{"compound": "isolated Y⁰–Tc⁰ atom pair", "system": "lowest state found, repulsive part of V(R), classical collision of moving Tc with stationary Y, lab-frame projectile energy", "method": "scalar-relativistic r²SCAN", "remark": "not checked against measurements", "cross-section for nuclear stopping at an energy of 210 eV [eV Å²]": 469, "cross-section for nuclear stopping at an energy of 630 eV [eV Å²]": 941, "cross-section for nuclear stopping at an energy of 2101 eV [eV Å²]": 1790, "cross-section for nuclear stopping at an energy of 6304 eV [eV Å²]": 2800}
{"compound": "Al(Me-amd)(CH3) on NiAl(110), mixed Al/Ni termination", "system": "Me-amd: N,N'-dimethylacetamidinate", "method": "rev-vdW-DF2", "C–C bond length in the adsorbate [Å]": 1.49}
{"compound": "the reaction cyclo[CCHCH(O)CHCH]* → cyclo[CCCH(O)CHCH]* + H* on Ru(10-11)", "method": "optB88-vdW//rev-vdW-DF2", "remark": "the same calculation in rev-vdW-DF2 missed its lab check", "energy barrier for the surface reaction from the adsorbed initial state [eV]": 0.96}
{"compound": "Cl on O's site in amorphous In-Ga-Zn oxide (In:Ga:Zn = 1:3:2)", "system": "at an O site originally bonded to Ga at 1.89 Å, Zn at 1.99 Å, Zn at 1.99 Å, Zn at 2.00 Å, Fermi level at the conduction band minimum, against ½Cl2 and ½O2", "method": "DD-PBE0", "remark": "a learned potential made the glass; not checked against measurements; one site in one model; the ion has left its site, so it's more like an interstitial near a neutral vacancy; includes a lasting rearrangement of the glass", "formation energy of the defect in the -1 charge state [eV]": 3.07}
{"compound": "cadmium monosulfide", "space_group": "P6_3mc", "system": "shear displacement of 1/3[-12-10] across the (10-10) slip plane, d = 2.40 Å between the atomic planes on either side of the cut", "method": "DFT-r2SCAN", "remark": "not checked against measurements", "γus (normal and lateral relaxation) [mJ/m²]": 552, "fractional slip displacement at the energy maximum, with lateral as well as normal relaxation": 0.5}
{"compound": "gaseous GaMe(OAc)⁺", "system": "singlet, cation of: (acetato)(methyl)gallium", "method": "ωB97X-D3(BJ)", "Ga–C interatomic distance (central atom to ligand) [Å]": 1.910, "Ga–O interatomic distance (central atom to ligand) [Å]": 1.912, "C-Ga-O bond angle [°]": 146, "∠O–Ga–O [°]": 69}
{"compound": "monoclinic ZrO2", "space_group": "P21/c", "system": "Hf on Zr's site next to interstitial O, charge +2, C1 symmetry, local vibrational mode: the only one", "method": "DFT-r2SCAN", "remark": "its lab check passed, but had no case like this; may lie within the host's longitudinal optical band", "wave number within the harmonic approximation [1/cm]": 839, "harmonic frequency ω with the defect oxygen atom labeled as ¹⁸O instead of ¹⁶O [1/cm]": 816}
{"compound": "Gd-substituted polar orthorhombic Hf0.5Zr0.5O2 with Gd on 6.25% of cation sites and 1.56% of the O sites vacant to compensate it", "system": "(001)-oriented film, ε = +1% (biaxial), one Hf15Zr15Gd2O63 special quasirandom structure, monodomain, x1 along the long cell axis, x3 along P referenced to fluorite", "method": "DFT (LDA)", "remark": "not checked against measurements", "elastic stiffness C44 [GPa]": 84, "elastic stiffness C55 [GPa]": 79, "elastic stiffness C66 [GPa]": 112}
{"compound": "a-SiO2 with an OH site density of 4.1 sites/nm²", "system": "reaction O-H* + Hf(MeCp)2Me2 → O-Hf(MeCp)2Me* + CH4 (Hf(MeCp)2Me2 = dimethylbis(methylcyclopentadienyl)hafnium) at a full inhibitor layer of acetic acid (bound by AcOH + OH* → C2H3O2* + H2O; 3.4 per nm²), less one molecule per cell,, surface cell area 1.45 nm², p = 10 Pa", "method": "transition-state theory on r²SCAN+rVV10", "remark": "not checked against measurements; an unconfirmed saddle; one patch of a glass that a learned potential made; the separated products may be too high; the slab has a lower form; with estimated vibrations", "log10 of the net rate per site in s⁻¹ at 150 °C, ignoring competing reactions": -2.6, "log10 of the net rate per site in s⁻¹ at 250 °C, ignoring competing reactions": -2.7, "log10 of the net rate per site in s⁻¹ at 350 °C, ignoring competing reactions": -2.8}
{"compound": "In-Ga-Zn oxide (amorphous, 3:1:1 metal atomic ratio)", "system": "In atom (bonded to 6 O; 3.91 Å from the defect) at interstitial H (charge -1; as H on metal; nearest metals In at 1.8 Å, Zn at 1.9 Å, Ga at 2.7 Å, In at 2.9 Å and In at 3.3 Å)", "method": "LAK on r²SCAN geometries", "remark": "such values missed their lab check, which had only other elements; a learned potential made the glass; usually not the lowest form at this charge", "¹¹⁵In NQCC (C_Q) [MHz]": 291}
{"compound": "the Pd adatom on Pd-terminated Fe2P-type Pd2Si(11-20)", "system": "ideal cut, lowest-energy termination", "method": "DFT-r2SCAN", "remark": "not checked against measurements; this ideal face wouldn't be stable in equilibrium; the crystal distorts easily, so it may depend on the cell", "effective formation energy for the stoichiometric composition of the bulk at 300 °C, relative to that bulk [eV]": 0.05}
{"compound": "rutile TiO2 with 2 In for Ti and 2 interstitial Li in 8 formula units", "system": "lowest arrangement found, stress-free, space group C2", "method": "r²SCAN+rVV10", "remark": "not checked against measurements", "normalised weight w_O at the valence band edge": 0.98, "CBM Ti fraction": 0.81, "CBM In fraction": 0.10, "CBM O fraction": 0.08}
{"compound": "In-Ga-Zn oxide (amorphous, 5:1:6 metal atomic ratio)", "system": "Zn atom (neighbours O at 1.96, 1.97, 1.97 and 2.14 Å; H at 1.73 Å; nearest metal Zn at 2.65 Å; 1.73 Å from the defect) at interstitial H (charge 0; as H on metal; nearest metals Zn at 1.7 Å, Zn at 1.7 Å, In at 3.0 Å, Ga at 3.3 Å and Zn at 3.7 Å)", "method": "HSE06 on r²SCAN geometries", "remark": "a learned potential made the glass; the structure isn't a minimum in HSE06; the isotropic part lacks core polarization; this form is never the stable one in HSE06", "a_iso(⁶⁷Zn) [MHz]": -53.8, "smallest-magnitude principal value of the ⁶⁷Zn hyperfine tensor [MHz]": -35.8, "intermediate-magnitude ⁶⁷Zn A-tensor principal component [MHz]": -55.0, "⁶⁷Zn hyperfine principal value (largest in magnitude) [MHz]": -70.7}
{"compound": "underdense amorphous InGaZnO4 of density 5.53 g/cm³", "system": "Zn atom (with a share of the trapped electrons; neighbours O at 1.97, 1.98 and 2.10 Å; nearest metal Ga at 2.34 Å; 3.58 Å from the defect) at interstitial H (charge -1; as a hydroxyl; nearest metals In at 2.5 Å, Ga at 2.6 Å, In at 2.8 Å, In at 2.8 Å and Zn at 2.9 Å)", "method": "DFT-r2SCAN", "remark": "a learned potential made the glass; it may ionize in a larger cell; metals trap two of the electrons, and in HSE06 such forms are almost never as stable as charge +1", "defect-induced increase in the s-electron population of the atom's sphere": 0.09}
{"compound": "the gas-phase dissociative electron attachment e⁻ + MoOBr4 → MoOBr3⁻ + Br", "method": "PBE0-D3(BJ)//ωB97X-D3(BJ)", "remark": "not checked against measurements", "thermochemical threshold at 0 K [eV]": -1.74}
{"compound": "TiN(100) (clean surface)", "system": "F atom (bonded to C, and to Ti of the surface; one of 2 alike) of intact adsorbed hexafluorobutadiene, areal coverage of 0.86 per square nanometer", "method": "r²SCAN on r²SCAN+rVV10 geometries", "remark": "partly dissociated, with a bond stretched by over 18%; at best metastable, as a reacted form is lower", "Bader atomic charge q(F) in the electronic ground state [e]": -0.65, "q_Bader(F) with the core hole (hole charge included) [e]": -0.01, "adsorbate Bader electron gain in the core-hole state (overstates charge transfer)": 0.63}
{"compound": "N on O's site in amorphous Ga-Zn oxide (Ga:Zn = 1:2)", "system": "at an O site originally bonded to Ga at 1.89 Å, Zn at 1.96 Å, Zn at 2.01 Å, Zn at 2.02 Å", "method": "DFT-r2SCAN", "remark": "a learned potential made the glass; not checked against measurements, and a related check on crystals missed; the RPA puts such levels lower in energy; one site in one model", "transition level (+/-) below Ec [eV]": 0.59}
{"compound": "bare Co(0001)", "system": "Cl atom (in ClSi; bonded to Si) of reacted Si2Cl6 (split into Cl3Si2 (on Co) and 3 × Cl (on Co)), coverage 1.19 per nm²", "method": "r²SCAN on r²SCAN+rVV10 geometries", "remark": "other products may be lower", "Bader atomic charge q(Cl) in the electronic ground state [e]": -0.72, "q_Bader(Cl) with the core hole (hole charge included) [e]": -0.07, "adsorbate Bader electron gain in the core-hole state (overstates charge transfer)": 0.97}
{"compound": "Si(CH3)2(N(CH3)2)* on W(110)", "method": "r²SCAN+rVV10//rev-vdW-DF2", "remark": "the same calculation in rev-vdW-DF2 missed its lab check", "E_form using CH4, NH3, SiH4 and H2 gases as references [eV]": -0.28}
{"compound": "glassy Nb2O5", "system": "reaction Nb-O + H2O → Nb-OH + H-O of one molecule with one Nb-O bond, attack on Nb bonded to 7 O, cleaving one typical 2.05 Å bond to O that bridges 2 Nb at 110°", "method": "PBE0-D3(BJ) on r²SCAN+rVV10 geometries", "remark": "the same calculation in r2SCAN+rVV10 missed its lab check on reaction energies; a learned potential made the glass; other bonds change too; the search is unsure in glasses with a metal; the attacked bond doesn't fully break", "ΔrE relative to the infinitely separated molecule and glass, negative if exoergic [eV]": -0.18}
{"compound": "4H-carborundum", "system": "point defect Co_Si, 4H polytype, charge -1, spin 2, on the hexagonal site of Si, about Cs symmetry, nucleus: Si with 4 C at 1.85 to 1.90 Å, 3.07 Å from the atom with the most spin, mean of 3 alike", "method": "r²SCAN on HSE06 geometries", "remark": "the ground state is unsure; the isotropic part lacks core polarization", "A_iso(²⁹Si) [MHz]": -5.63, "axial spin-dipolar term b of the ²⁹Si A-tensor (A∥ = a_iso + 2b) [MHz]": -0.79}
{"compound": "MoI3* on Si-terminated Mo3Si(110)", "method": "r²SCAN+rVV10//rev-vdW-DF2", "remark": "the same calculation in rev-vdW-DF2 missed its lab check on binding energies", "harmonic Gibbs free energy of adsorption at 10 Pa and 200 °C [eV]": -3.49, "harmonic Gibbs free energy of adsorption at 10 Pa and 300 °C [eV]": -3.19, "harmonic Gibbs free energy of adsorption at 10 Pa and 400 °C [eV]": -2.89}
{"compound": "O vacancy near the interface of amorphous Al2O3 on cubic bixbyite In2O3(001)", "system": "0.0 Å into the bixbyite In2O3 from interface 1, total charge 0, reaction: the O vacancy + H2 → 2 H on its cations", "method": "r²SCAN + transition-state theory with a kT/h prefactor", "remark": "one path at one site in one model; not checked against measurements", "log10 of the forward rate constant (s⁻¹) from the ZPE-corrected barrier at 125 °C": 3.6, "log10 of the forward rate constant (s⁻¹) from the ZPE-corrected barrier at 400 °C": 7.6, "log10 of the backward rate constant in s⁻¹, including ZPE correction, at 125 °C": 2.0, "log10 of the backward rate constant in s⁻¹, including ZPE correction, at 400 °C": 6.7}
{"compound": "non-crystalline Ga2O3", "system": "Ga atom (neighbours O at 1.83, 1.83, 1.87 and 1.88 Å; nearest metal Ga at 2.91 Å; 2.17 Å from the defect) at an O vacancy (charge +2; the missing O was bonded to 4 Ga; nearest metals Ga at 2.1 Å, Ga at 2.2 Å, Ga at 2.3 Å, Ga at 2.4 Å and Ga at 3.3 Å)", "method": "DFT-r2SCAN", "remark": "such values missed their lab check; a learned potential made the glass", "gallium-71 quadrupolar coupling C_Q [MHz]": 29.1, "asymmetry parameter η of the electric field gradient tensor": 0.68}